Calculated properties

According to BLYP, the point defect V<sub>O</sub><sup>0</sup> (site 2 of 6) in SrTaNO<sub>2</sub> (Pm, #6) (30-atom simulation cell) has a net magnetic moment of the simulation cell (spin only) of 0.000 Bohr magnetons and a maximum site-projected spin moment of 0.000 Bohr magnetons.
According to MS2, Ti4MoWP4 (P4/m) (remark: doubtful: it includes the strain energy of another functional's geometry) has an excess enthalpy over a mechanical mixture of P4/mbm Ti<sub>2</sub>WP<sub>2</sub> and P4/mbm Ti<sub>2</sub>MoP<sub>2</sub> of -0.635 meV/atom.
According to DFT (r2SCAN), ScRuPtSn (I-4m2) has a density of electronic states g(E) within roughly 0.4 eV on either side of the Fermi level of 0.267 states/eV per atom.
At the DFT (r2SCAN) level, the point defect Nb<sub>Ta</sub> in TaNi<sub>6</sub>Ga (P4/mmm, #123) (1 out of 4) shows a lattice constant a of 3.599 angstrom, a unit-cell edge length c of 7.112 angstrom, a doped-site bond distance d<sub>avg</sub>, averaged over the 12 nearest neighbours of 2.547 angstrom and an atomic volume change ΔΩ/Ω<sub>0</sub> of 0.043 %.
At the DFT (PBEsol) level, KIrF6 (R-3m) (remark: without LO-TO splitting) shows a highest Γ-point phonon frequency of 650 cm⁻¹.
At the DFT (r2SCAN) level, Ag substituting for Mg in Ba2MgAu3Zn4 (P-4m2) (1 in 4) shows a density of electronic states g(E) within roughly 0.4 eV on either side of the Fermi level of 0.490 states/eV per atom.
According to hybrid DFT (HSE06), MnCoFe<sub>6</sub>Pd<sub>2</sub>Ni<sub>2</sub> (Pm, #6) has a calculated band gap E<sub>g</sub> of 0.00 eV.
According to SCAN+rVV10, the point defect V<sub>Ag</sub><sup>0</sup> in Pd<sub>2</sub>Ag<sub>2</sub>Al (I4/mmm, #139) (25-atom cell, chemical potentials of the pure elements) (remark: doubtful: it includes the strain energy of another functional's geometry) has a formation energy E<sub>f</sub> of 1.21 eV.
According to MACE-MPA-0 (machine-learned potential), Ru<sub>3</sub>Rh (Imm2, #44) has a volume per atom of 13.9 Å^3/atom.
At the DFT (PBEsol) level, Pt<sub>2</sub>CuAl (Pmmm, #47) shows a Debye temperature Θ<sub>D</sub> from the average sound velocity of 331.1 K.
At the DFT (r2SCAN) level, a neutral Ga-on-Cu antisite (site 2 of 2) in Cu2GaAlO4 (Pmma) (32-atom cell) shows a mean radial shift ⟨Δr⟩ of the defect's first neighbours (negative if inward) of 0.097 angstrom and a greatest distance moved by any host atom of 0.099 angstrom.
At the hybrid DFT (HSE06) level, Rb2AsSnH (P21/m) shows a volume per atom of 32.1 Å^3/atom.
At the DFT (r2SCAN) level, TaCoAl<sub>2</sub> (P4/mmm, #123) shows a density of electronic states g(E) within roughly 0.4 eV on either side of the Fermi level of 0.422 states/eV per atom.
According to DFT (PBEsol), the point defect Al<sub>Sc</sub><sup>0</sup> (site 4 of 4) in Y<sub>3</sub>Sc<sub>4</sub>AlN<sub>8</sub> (P2, #3) (32-atom simulation cell) has a calculated widest gap in the density of states around E<sub>F</sub> of 0.256 eV and a calculated energy separation between the highest filled and lowest empty states of 0.256 eV.
At the hybrid DFT (HSE06) level, CSi<sub>3</sub> (Cmme, #67) shows a calculated band gap E<sub>g</sub> of 0.00 eV.
According to DFT (r2SCAN), Ag<sub>3</sub>SiTe<sub>4</sub> (Pmn2<sub>1</sub>, #31) has a density of electronic states g(E) within roughly 0.4 eV on either side of the Fermi level of 0.524 states/eV per atom.
At the r2SCAN+rVV10 level, the (101) surface of Cd2GeSe4 (I-42m) (5.2 Å film) shows a conduction band minimum below the vacuum level of 3.77 eV.
At the r2SCAN+D3(BJ) level, Ta2Mo3S5Se5 (Cm) shows a volume per atom of 19.7 Å^3/atom.
According to TM, Bi substituting for Si (next to 4 C) in Si2C (I-4m2) (1 in 20) (remark: doubtful: it includes the strain energy of another functional's geometry) has a substitution energy E<sub>sub</sub> of 3.99 eV.
According to hybrid DFT (HSE06), the point defect Si<sub>Ge</sub><sup>0</sup> in ordered Sn<sub>0.5</sub>Ge<sub>2</sub>Si<sub>0.5</sub>N<sub>4</sub> (I-4, #82) (28-atom simulation cell) has a calculated widest gap in the density of states around E<sub>F</sub> of 3.238 eV and a calculated energy separation between the highest filled and lowest empty states of 3.238 eV.
At the hybrid DFT (HSE06) level, Si substituting for P (next to 4 Ga) in Ga4Al2N3P3 (P2) (1 in 6) (remark: doubtful: it includes the strain energy of another functional's geometry) shows a substitution energy E<sub>sub</sub> of 2.38 eV.
At the HSEsol level, a (0 1 0)-oriented surface of Y<sub>3</sub>GaSe<sub>2</sub> (Immm, #71) (d<sub>slab</sub> = 14.4 Å) shows a vacuum work function of 3.45 eV.
According to DFT (LDA), the point defect Te<sub>i</sub><sup>0</sup> in 2H-NbTe<sub>2</sub> (24-atom simulation cell) has a density of electronic states g(E) within roughly 0.4 eV on either side of the Fermi level of 0.487 states/eV per atom.
According to HSEsol+SOC, a (0 0 1)-oriented surface of PdAu<sub>2</sub>Al<sub>6</sub> (Immm, #71) (d<sub>slab</sub> = 6.3 Å) has a vacuum work function of 4.60 eV.
At the mTASK level, a nanosheet of Ag<sub>2</sub>HfCl<sub>6</sub> (P-31m, #162) (N = 4 layers) (remark: doubtful: the cell may not be fully relaxed) shows a valence band maximum below the vacuum level of 7.04 eV.
According to optB88-vdW, Au13Ag3 (Amm2) (remark: doubtful) has a density of electronic states g(E) within roughly 0.4 eV on either side of the Fermi level of 0.269 states/eV per atom.
At the DFT (r2SCAN) level, the point defect In<sub>Ge</sub> in Ni<sub>7</sub>GeSb<sub>2</sub>P<sub>2</sub> (I4/mmm, #139) (1 out of 4) shows a density of electronic states g(E) within roughly 0.4 eV on either side of the Fermi level of 0.398 states/eV per atom.
According to r2SCAN+rVV10, the point defect Au<sub>Pt</sub> in PtN<sub>2</sub>O<sub>2</sub> (R-3m, #166) (1 out of 7) has a substitution energy E<sub>sub</sub> of 2.74 eV.
According to DFT (PBEsol), a (10-10)-oriented surface of ErAgSi (P-62m, #189) (d<sub>slab</sub> = 6.0 Å) has a density of electronic states g(E) within roughly 0.2 eV on either side of the Fermi level of 2.769 states/eV per atom, a spin polarisation of the electronic states near the Fermi level of -79.14 % and a maximum site-projected spin moment of 2.607 Bohr magnetons.
According to DFT (r2SCAN), BeCd<sub>4</sub>SSe<sub>4</sub> (R3m, #160) has a conduction-band effective mass of 0.13 m₀.
According to DFT (r2SCAN), the point defect Y<sub>Zn</sub><sup>0</sup> in Y<sub>2</sub>AuZn (P4/mmm, #123) (32-atom cell, chemical potentials of the pure elements) has a formation energy E<sub>f</sub> of 2.26 eV.
According to MS1, the point defect Se<sub>O</sub> (5-fold site) in Sr<sub>2</sub>MgTeO<sub>6</sub> (C2/m, #12) (1 out of 24) (remark: doubtful: it includes the strain energy of another functional's geometry) has a substitution energy E<sub>sub</sub> of 5.21 eV.